Calculated properties

Formula; Case; Method; Remark; Initial-state O 1s binding-energy shift (relative to its element's mean in the defect-free film) [eV]; Initial-state O 1s binding-energy shift (relative to the same atom without the defect) [eV]
amorphous InGaZnO4; "O atom (bonded to 1 In, 1 Ga and 2 Zn; 3.46 Å from the defect) at an O vacancy holding one H (charge -1; as H on metal; the missing O was bonded to 2 In, 1 Ga and 1 Zn; nearest metals In at 1.6 Å, In at 2.0 Å, Zn at 2.2 Å, Ga at 3.3 Å and Ga at 3.4 Å)"; r²SCAN; "not checked against measurements; a learned potential made the glass; metals trap two of the electrons, and in HSE06 such forms are almost never as stable as charge +1; without the cell's charged background, about 0.2 eV higher per unit of positive charge; with the core hole its sign may differ"; 0.00; -0.04